{"compound": "gas-phase reaction Co(CO)2(NO)(NH3) → Co(CO)(NO)(NH3) + CO", "method": "a collision-limit estimate on PBE0-D3(BJ)", "remark": "not checked against measurements; the functionals disagree widely", "upper bound on log10(k∞/s⁻¹) at 200 °C": 4.3, "upper bound on log10(k∞/s⁻¹) at 300 °C": 6.7, "upper bound on log10(k∞/s⁻¹) at 400 °C": 8.4}
{"compound": "gas-phase reaction SiMe2 → SiMe + Me", "method": "a collision-limit estimate on r2SCAN-D4//PBE0-D3(BJ)", "remark": "not checked against measurements", "upper bound on log10(k∞/s⁻¹) at 200 °C": -14.2, "upper bound on log10(k∞/s⁻¹) at 300 °C": -8.7, "upper bound on log10(k∞/s⁻¹) at 400 °C": -4.8}
{"compound": "gas-phase reaction Ta(NEt)F3 → Ta(NEt)F2 + F", "method": "a collision-limit estimate on r2SCAN-D4//PBE0-D3(BJ)", "remark": "not checked against measurements", "upper bound on log10(k∞/s⁻¹) at 200 °C": -51.4, "upper bound on log10(k∞/s⁻¹) at 300 °C": -39.4, "upper bound on log10(k∞/s⁻¹) at 400 °C": -31.0}
{"compound": "gas-phase reaction [Zn(NEtMe)2]2 → 2 Zn(NEtMe)2", "method": "a collision-limit estimate on PBE0-D3(BJ)", "remark": "not checked against measurements", "upper bound on log10(k∞/s⁻¹) at 200 °C": 3.5, "upper bound on log10(k∞/s⁻¹) at 300 °C": 6.5, "upper bound on log10(k∞/s⁻¹) at 400 °C": 8.6}
{"compound": "gas-phase reaction Pt(dmp)2 → Pt(dmp) + dmp", "system": "dmp: 3-dimethylaminopropyl", "method": "a collision-limit estimate on PBE0-D3(BJ)", "remark": "not checked against measurements", "upper bound on log10(k∞/s⁻¹) at 200 °C": -21.8, "upper bound on log10(k∞/s⁻¹) at 300 °C": -14.0, "upper bound on log10(k∞/s⁻¹) at 400 °C": -8.5}
{"compound": "the gas-phase reaction Ta(SiMe3)Cl4 → TaCl4 + SiMe3", "method": "a collision-limit estimate on ωB97M(2)//PBE0-D3(BJ)", "remark": "not checked against measurements", "upper bound on log10(k∞/s⁻¹) at 200 °C": -3.8, "upper bound on log10(k∞/s⁻¹) at 300 °C": 0.2, "upper bound on log10(k∞/s⁻¹) at 400 °C": 3.0}
{"compound": "gas-phase reaction SiH2(NMe2)2 → SiH2(NMe2) + NMe2", "method": "a collision-limit estimate on ωB97M(2)//PBE0-D3(BJ)", "remark": "not checked against measurements", "upper bound on log10(k∞/s⁻¹) at 200 °C": -23.4, "upper bound on log10(k∞/s⁻¹) at 300 °C": -15.8, "upper bound on log10(k∞/s⁻¹) at 400 °C": -10.4}
{"compound": "gas-phase reaction SnH2(OH2) → SnH2 + H2O", "method": "a collision-limit estimate on r2SCAN-D4//PBE0-D3(BJ)", "remark": "not checked against measurements", "upper bound on log10(k∞/s⁻¹) at 200 °C": 9.8, "upper bound on log10(k∞/s⁻¹) at 300 °C": 10.8, "upper bound on log10(k∞/s⁻¹) at 400 °C": 11.5}
{"compound": "gas-phase reaction Ti(OMe)3(SMe) → Ti(OMe)3 + SMe", "method": "a collision-limit estimate on ωB97M-V//PBE0-D3(BJ)", "remark": "not checked against measurements", "upper bound on log10(k∞/s⁻¹) at 200 °C": -9.0, "upper bound on log10(k∞/s⁻¹) at 300 °C": -3.9, "upper bound on log10(k∞/s⁻¹) at 400 °C": -0.3}
{"compound": "the gas-phase reaction [LiEt]2 → 2 LiEt", "method": "a collision-limit estimate on r2SCAN-D4//PBE0-D3(BJ)", "remark": "not checked against measurements", "upper bound on log10(k∞/s⁻¹) at 200 °C": -3.1, "upper bound on log10(k∞/s⁻¹) at 300 °C": 0.6, "upper bound on log10(k∞/s⁻¹) at 400 °C": 3.3}
{"compound": "gas-phase reaction InCl2(NEtMe) → InCl2 + NEtMe", "method": "a collision-limit estimate on PBE0-D3(BJ)", "remark": "not checked against measurements", "upper bound on log10(k∞/s⁻¹) at 200 °C": -4.1, "upper bound on log10(k∞/s⁻¹) at 300 °C": 0.0, "upper bound on log10(k∞/s⁻¹) at 400 °C": 3.0}
{"compound": "gas-phase reaction ZnCl(NCO) → ZnCl + NCO", "method": "a collision-limit estimate on r2SCAN-D4//PBE0-D3(BJ)", "remark": "not checked against measurements", "upper bound on log10(k∞/s⁻¹) at 200 °C": -26.8, "upper bound on log10(k∞/s⁻¹) at 300 °C": -19.0, "upper bound on log10(k∞/s⁻¹) at 400 °C": -13.6}
{"compound": "gas-phase reaction TaCl4 → TaCl3 + Cl", "method": "a collision-limit estimate on ωB97M(2)//PBE0-D3(BJ)", "remark": "not checked against measurements; a ground state's spin is unsure", "upper bound on log10(k∞/s⁻¹) at 200 °C": -29.9, "upper bound on log10(k∞/s⁻¹) at 300 °C": -21.9, "upper bound on log10(k∞/s⁻¹) at 400 °C": -16.2}
{"compound": "gas-phase reaction GaMe2(CH2Ph) → GaMe2 + CH2Ph", "method": "a collision-limit estimate on ωB97M-V//PBE0-D3(BJ)", "remark": "not checked against measurements", "upper bound on log10(k∞/s⁻¹) at 200 °C": -10.2, "upper bound on log10(k∞/s⁻¹) at 300 °C": -5.1, "upper bound on log10(k∞/s⁻¹) at 400 °C": -1.4}
{"compound": "the gas-phase reaction SiCl3(NHMe) → SiCl3 + NHMe", "method": "a collision-limit estimate on r2SCAN-D4//PBE0-D3(BJ)", "remark": "not checked against measurements", "upper bound on log10(k∞/s⁻¹) at 200 °C": -25.0, "upper bound on log10(k∞/s⁻¹) at 300 °C": -17.3, "upper bound on log10(k∞/s⁻¹) at 400 °C": -11.9}
{"compound": "gas-phase reaction ScCp2(OSiMe3) → ScCp2 + OSiMe3", "method": "a collision-limit estimate on ωB97M(2)//PBE0-D3(BJ)", "remark": "not checked against measurements", "upper bound on log10(k∞/s⁻¹) at 200 °C": -38.6, "upper bound on log10(k∞/s⁻¹) at 300 °C": -28.4, "upper bound on log10(k∞/s⁻¹) at 400 °C": -21.2}
{"compound": "gas-phase reaction Ga(CH2SiMe3)Cl2 → GaCl2 + CH2SiMe3", "method": "a collision-limit estimate on CCSD(T)//PBE0-D3(BJ)", "remark": "not checked against measurements", "upper bound on log10(k∞/s⁻¹) at 200 °C": -16.7, "upper bound on log10(k∞/s⁻¹) at 300 °C": -10.3, "upper bound on log10(k∞/s⁻¹) at 400 °C": -5.8}
{"compound": "gas-phase reaction AlCl(NH2)2 → Al(NH2)2 + Cl", "method": "a collision-limit estimate on ωB97M-V//PBE0-D3(BJ)", "remark": "not checked against measurements", "upper bound on log10(k∞/s⁻¹) at 200 °C": -40.6, "upper bound on log10(k∞/s⁻¹) at 300 °C": -30.6, "upper bound on log10(k∞/s⁻¹) at 400 °C": -23.5}
{"compound": "gas-phase reaction Te(NMe2) → Te + NMe2", "method": "a collision-limit estimate on ωB97M(2)//PBE0-D3(BJ)", "remark": "not checked against measurements; spin-orbit coupling is treated only roughly", "upper bound on log10(k∞/s⁻¹) at 200 °C": -4.9, "upper bound on log10(k∞/s⁻¹) at 300 °C": -1.1, "upper bound on log10(k∞/s⁻¹) at 400 °C": 1.5}
{"compound": "gas-phase reaction Pd(dmae)2 → Pd(dmae) + dmae", "system": "dmae: 2-dimethylaminoethoxo", "method": "a collision-limit estimate on ωB97M-V//PBE0-D3(BJ)", "remark": "not checked against measurements; unsure, as CCSD(T) disagrees", "upper bound on log10(k∞/s⁻¹) at 200 °C": -20.4, "upper bound on log10(k∞/s⁻¹) at 300 °C": -12.9, "upper bound on log10(k∞/s⁻¹) at 400 °C": -7.6}
{"compound": "gas-phase reaction GeH3I → GeH3 + I", "method": "a collision-limit estimate on CCSD(T)//PBE0-D3(BJ)", "remark": "not checked against measurements", "upper bound on log10(k∞/s⁻¹) at 200 °C": -13.9, "upper bound on log10(k∞/s⁻¹) at 300 °C": -8.7, "upper bound on log10(k∞/s⁻¹) at 400 °C": -5.0}
{"compound": "the gas-phase reaction SiCl3(OCH2CF3) → SiCl3 + OCH2CF3", "method": "a collision-limit estimate on ωB97M-V//PBE0-D3(BJ)", "remark": "not checked against measurements", "upper bound on log10(k∞/s⁻¹) at 200 °C": -33.9, "upper bound on log10(k∞/s⁻¹) at 300 °C": -24.5, "upper bound on log10(k∞/s⁻¹) at 400 °C": -17.8}
{"compound": "gas-phase reaction ZrF2(OH)2 → ZrF2(OH) + OH", "method": "a collision-limit estimate on r2SCAN-D4//PBE0-D3(BJ)", "remark": "not checked against measurements", "upper bound on log10(k∞/s⁻¹) at 200 °C": -39.9, "upper bound on log10(k∞/s⁻¹) at 300 °C": -30.0, "upper bound on log10(k∞/s⁻¹) at 400 °C": -23.0}
{"compound": "gas-phase reaction B(iBu)Cl2 → BCl2 + iBu", "method": "a collision-limit estimate on ωB97M-V//PBE0-D3(BJ)", "remark": "not checked against measurements", "upper bound on log10(k∞/s⁻¹) at 200 °C": -29.0, "upper bound on log10(k∞/s⁻¹) at 300 °C": -20.4, "upper bound on log10(k∞/s⁻¹) at 400 °C": -14.4}
{"compound": "gas-phase reaction Mo(SiMe3)F5 → MoF5 + SiMe3", "method": "a collision-limit estimate on ωB97M-V//PBE0-D3(BJ)", "remark": "not checked against measurements", "upper bound on log10(k∞/s⁻¹) at 200 °C": 3.2, "upper bound on log10(k∞/s⁻¹) at 300 °C": 6.0, "upper bound on log10(k∞/s⁻¹) at 400 °C": 8.0}
{"compound": "gas-phase reaction [AlCl2(OiPr)]2 → 2 AlCl2(OiPr)", "method": "a collision-limit estimate on CCSD(T)//PBE0-D3(BJ)", "remark": "not checked against measurements", "upper bound on log10(k∞/s⁻¹) at 200 °C": -13.0, "upper bound on log10(k∞/s⁻¹) at 300 °C": -7.1, "upper bound on log10(k∞/s⁻¹) at 400 °C": -3.0}
{"compound": "gas-phase reaction Zn(acac)2(NH2Me) → Zn(acac)2 + MeNH2", "system": "acac: acetylacetonato", "method": "a collision-limit estimate on ωB97M-V//PBE0-D3(BJ)", "remark": "not checked against measurements", "upper bound on log10(k∞/s⁻¹) at 200 °C": 12.0, "upper bound on log10(k∞/s⁻¹) at 300 °C": 13.0}
{"compound": "gas-phase reaction Zr(NMe2)3(OiPr) → Zr(NMe2)2(OiPr) + NMe2", "method": "a collision-limit estimate on PBE0-D3(BJ)", "remark": "not checked against measurements", "upper bound on log10(k∞/s⁻¹) at 200 °C": -18.7, "upper bound on log10(k∞/s⁻¹) at 300 °C": -12.0, "upper bound on log10(k∞/s⁻¹) at 400 °C": -7.3}
{"compound": "gas-phase reaction SeMe(NEt2) → SeMe + NEt2", "method": "a collision-limit estimate on PBE0-D3(BJ)", "remark": "not checked against measurements", "upper bound on log10(k∞/s⁻¹) at 200 °C": -1.8, "upper bound on log10(k∞/s⁻¹) at 300 °C": 1.9, "upper bound on log10(k∞/s⁻¹) at 400 °C": 4.4}
{"compound": "gas-phase reaction BiCl2(OH) → BiCl2 + OH", "method": "a collision-limit estimate on r2SCAN-D4//PBE0-D3(BJ)", "remark": "not checked against measurements", "upper bound on log10(k∞/s⁻¹) at 200 °C": -15.6, "upper bound on log10(k∞/s⁻¹) at 300 °C": -9.9, "upper bound on log10(k∞/s⁻¹) at 400 °C": -5.8}
{"compound": "gas-phase reaction Sn(hmds)2 → Sn(hmds) + hmds", "system": "hmds: bis(trimethylsilyl)amido", "method": "a collision-limit estimate on ωB97M-V//PBE0-D3(BJ)", "remark": "not checked against measurements", "upper bound on log10(k∞/s⁻¹) at 200 °C": -13.8, "upper bound on log10(k∞/s⁻¹) at 300 °C": -7.4, "upper bound on log10(k∞/s⁻¹) at 400 °C": -3.0}
{"compound": "gas-phase reaction CoCp(CO)(thf) → CoCp(thf) + CO", "system": "thf: tetrahydrofuran", "method": "a collision-limit estimate on ωB97M-V//PBE0-D3(BJ)", "remark": "not checked against measurements; the functionals disagree widely; a ground state's spin is unsure", "upper bound on log10(k∞/s⁻¹) at 200 °C": 5.3, "upper bound on log10(k∞/s⁻¹) at 300 °C": 7.5, "upper bound on log10(k∞/s⁻¹) at 400 °C": 9.1}